Computed values

formula & space group & method & result \\
\hline
NbRhAuZn & P4mm & DFT (r2SCAN) & imaginary part of the interband dielectric function at 3 eV 14; imaginary part of the interband dielectric function at 5 eV 9.1 \\
Ta₂CrRh & P4/mmm & DFT (r2SCAN) & bare Drude plasma energy 4.80 eV; lowest bare plasma energy over all polarisations 4.26 eV; lowest plasmon energy 16.61 eV; solar absorptivity of the opaque material 40 %; VLT (10 nm film) 16 %; hyperbolic window width 0.00 eV \\
Fr₄Pa₃O₁₀ & I4/mmm & DFT (r2SCAN) & mean Bader effective charge QB of Fr 0.86 e; mean Bader effective charge QB of Pa 2.93 e; mean Bader effective charge QB of O -1.22 e \\
Ag₂InAl₂ & P4/mbm & DFT (r2SCAN) & number of electrons in occupied 3p states per Al atom 2.4; centre of gravity of the occupied Al 3p states with respect to the Fermi energy -3.83 eV \\
Ti₂Pt₂InAl & P-6m2 & DFT (r2SCAN) & Ti 3d projected DOS at the Fermi level (states/eV per Ti atom) 1.07; Pt 5d projected DOS at the Fermi level (states/eV per Pt atom) 0.21; In 5s projected DOS at the Fermi level (states/eV per In atom) 0.019; In 5p projected DOS at the Fermi level (states/eV per In atom) 0.22; Al 3p projected DOS at the Fermi level (states/eV per Al atom) 0.24 \\
La₈C₃NCl₄ & R-3m & DFT (r2SCAN) & L* 50; a* coordinate in CIELAB color space 8; b* coordinate in CIELAB colour space -4; C*ab 9 \\
Ta₂VRu & P4/mmm & DFT (r2SCAN) & worst-axis ρ0λ 16.6 ×10⁻¹⁶ Ω m² \\
Zr₆RhGe₂ & P-62m & DFT (r2SCAN) & formation energy from the elements -0.68 eV per atom \\